{"formula": "Mg2Ag3In", "sg": "Cmmm", "xc": "HSE06", "calculated bandgap [eV]": 0.00}
{"formula": "post-perovskite magnesium metasilicate", "xc": "DD-PBE0", "calculated max. energy gap near E_F [eV]": 8.567, "calculated energy of the lowest unoccupied state relative to the highest occupied state [eV]": 8.567, "expt.": "MgSiO3 (enstatite, Pbca): band gap = 8.8 eV (300 K, normal-incidence specular reflectance)"}
{"formula": "Ni4Zr3Si4", "sg": "Immm", "xc": "PET-OMat-S (machine-learned potential)", "Voigt–Reuss–Hill shear modulus [GPa]": 100.5, "modulus of elasticity (Hill average) [GPa]": 250.9, "highest phonon frequency at q = 0 for the cell used in the calculation [cm^-1]": 390.7, "VRH Poisson's ratio": 0.248, "longitudinal wave velocity of the polycrystalline aggregate [km/s]": 6.782, "aggregate shear-wave velocity V_S [km/s]": 3.923}
{"formula": "PdCo2La6 (11-20)", "sg": "P-31m", "case": "7.0 Å slab", "xc": "r²SCAN", "density of states within about 0.2 eV of the Fermi energy [states/eV per atom]": 1.049}
{"formula": "Zr3GeN", "sg": "Cmcm", "case": "O substitutional on N (O(N)), sublattice concentration 1/6", "xc": "PBEsol", "density of states within about 0.4 eV of the Fermi energy [states/eV per atom]": 0.456}
{"formula": "Zn3AuSr2", "sg": "Fmmm", "case": "neutral vacant Sr site (Va(Sr)) (next to 4 Au and 8 Zn), vs. pure elements, 36 atoms/cell", "xc": "r²SCAN", "E_f [eV]": 2.90}
{"formula": "Al4Co2Ru3Ta (010)", "sg": "Amm2", "case": "4.2 Å slab", "xc": "PBEsol", "surface energy γ [J m⁻²]": 2.56}
{"formula": "AlIn4P2Sb3 (100)", "sg": "C2", "case": "9.7 Å slab", "xc": "PBEsol", "electron affinity [eV]": 3.58}
{"formula": "NbAu4", "case": "(0001) film, about 12 Å thick ({111} on the underlying cubic axes)", "xc": "PBEsol", "remark": "doubtful", "distance between the outermost atomic planes [Å]": 9.442}
{"formula": "Fe4HfGe6", "sg": "I-42m", "case": "Ta substitutional on Hf (Ta(Hf)), sublattice concentration 1/4", "xc": "HSE06", "calculated max. energy gap near E_F [eV]": 0.475, "calculated energy of the lowest unoccupied state relative to the highest occupied state [eV]": 0.000}
{"formula": "Pd3Ba8P", "sg": "R-3m", "case": "As substitutional on P (As(P)), sublattice concentration 1/4", "xc": "r²SCAN", "unit-cell parameter a [Å]": 9.330, "c-axis length [Å]": 22.96, "average distance from the impurity site to the 6 nearest atoms [Å]": 3.216, "volume change per atom [%]": 0.350}
{"formula": "HgZn3Cd2S5Te", "sg": "P1", "xc": "HSE06", "formation enthalpy [eV/atom]": -0.71}
{"formula": "Sr2MgRhO6", "sg": "I4/m", "case": "(100) surface, 5.5 Å film", "xc": "r²SCAN", "remark": "not the ground state", "maximum site-projected spin moment [μB]": 1.050}
{"formula": "TaSrNO2", "sg": "I4cm", "xc": "PBEsol", "formation enthalpy [eV/atom]": -2.49}
{"formula": "SnSi3CGe3 (010)", "sg": "Amm2", "case": "20.6 Å slab", "xc": "PBEsol", "E_vac − E_F [eV]": 4.59}
{"formula": "PtSnZr2S8", "sg": "P-3m1", "case": "vanadium substitutional on Pt, sublattice concentration 1/4", "xc": "rev-vdW-DF2", "net spin magnetisation per cell [μB]": 1, "maximum site-projected spin moment [μB]": 1.135}
{"formula": "Ga3SiCN3", "sg": "Pm", "xc": "B3LYP", "calculated bandgap [eV]": 4.30}
{"formula": "RbTlClBr", "sg": "P4/mmm", "xc": "r²SCAN", "unit-cell parameter a [Å]": 4.735, "c-axis length [Å]": 6.615}
{"formula": "Au2BrI", "case": "Zn substitutional on Au (Zn(Au)) in a sheet, 25% Zn doping", "xc": "HSE06", "calculated max. energy gap near E_F [eV]": 0.712, "calculated energy of the lowest unoccupied state relative to the highest occupied state [eV]": 0.000}
{"formula": "Pd3Cu2", "sg": "P4/mmm", "xc": "EAM (force field)", "lowest optical-branch frequency at the BZ center (negative for an imaginary mode) [cm^-1]": 44.99}
{"formula": "ZnSiO3", "sg": "Pnma", "case": "neutral O vacancy (4-fold site), 40-atom cell, from the pure elements", "xc": "PBEsol", "E_f [eV]": 5.50}
{"formula": "FrBrCl3", "sg": "P1", "case": "neutral vacant Cl site (Va(Cl)) (site 1 of 6), supercell size: 30 atoms", "xc": "optB86b-vdW", "net spin magnetisation per cell [μB]": 1, "maximum site-projected spin moment [μB]": 0.412}
{"formula": "Al2GaInP4", "sg": "I-4", "case": "Ge substitutional on Al (Ge(Al)) (site 2 of 2), sublattice concentration 1/10", "xc": "HSE06", "remark": "doubtful: it includes the strain energy of another functional's geometry", "energy of substitution [eV]": 2.57}
{"formula": "BiInRbCsI6", "sg": "F-43m", "xc": "mBJ", "m_e* [mₑ]": 0.14}
{"formula": "SrAu3", "sg": "R-3m", "xc": "PET-OMat-S (machine-learned potential)", "elastic stiffness constant C44 [GPa]": 14.86, "VRH Poisson's ratio": 0.371, "longitudinal wave velocity of the polycrystalline aggregate [km/s]": 2.595, "aggregate shear-wave velocity V_S [km/s]": 1.176, "elastic Debye temperature θ_D [K]": 135.5}
{"formula": "PdNb3 (010)", "sg": "Cmmm", "case": "8.7 Å slab", "xc": "PBEsol", "surface energy γ [J m⁻²]": 2.38}
{"formula": "SnSe", "sg": "I4/m", "xc": "HSE06", "unit-cell parameter a [Å]": 11.88, "c-axis length [Å]": 3.928, "crystal density [g/cm³]": 4.735, "average distance from each atom to its closest neighbor [Å]": 2.705, "smallest interatomic separation [Å]": 2.705, "expt.": "SnSe (orthorhombic distorted rock salt, Pnma): density = 6.18 g/cm³ (300 K)"}
{"formula": "Ca2Ni3GaSi4", "sg": "C222", "case": "Ag substituting for Ni (4-fold site), 1 in 9", "xc": "r²SCAN", "density of states within about 0.4 eV of the Fermi energy [states/eV per atom]": 0.344}
{"formula": "AuIrTi", "sg": "C2/m", "case": "Ag substitutional on Ir (Ag(Ir)), sublattice concentration 1/12", "xc": "HSE06", "density of states within about 0.4 eV of the Fermi energy [states/eV per atom]": 0.348}
{"formula": "Co2IrSc4", "sg": "R-3m", "xc": "PBEsol", "formation enthalpy [eV/atom]": -0.46}
{"formula": "In3GaAl2P6", "sg": "Pm", "case": "neutral P-on-Al antisite (site 1 of 2), 24-atom cell, from the pure elements", "xc": "PET-OMat-S (machine-learned potential)", "E_f [eV]": 2.69}
{"formula": "Ca2MgTeS2", "sg": "Immm", "xc": "PBEsol", "incompressibility [GPa]": 56}